DFT results

## second transition state in the aqueous oxidation of the Si-H bond of SiH(SiH3)F-H (a cluster model of silicon) by H2O2, 3 further explicit waters, etchant at 1 mol/L, multistep oxidation; at this point: H-O forms, Si-H breaks, O-O breaks and H transfer
ωB97M-V/SMD//B3LYP-D4 results
Si-H Wiberg bond order (bond to the leaving group): 0.56
intrinsic atomic orbital charge on the central Si: 1.04 e
intrinsic atomic orbital charge on the leaving H: -0.17 e

## second transition state in the aqueous oxidation of the Si-H bond of SiF3-H by ClO⁻, 3 further explicit waters, etchant at 1 mol/L, multistep oxidation; at this point: Si-O forms
ωB97M-V/SMD//B3LYP-D4 results
Si-H Wiberg bond order (bond to the leaving group): 0.78
intrinsic atomic orbital charge on the central Si: 1.75 e
intrinsic atomic orbital charge on the leaving H: -0.25 e
Si-O Wiberg bond order (forming bond): 0.08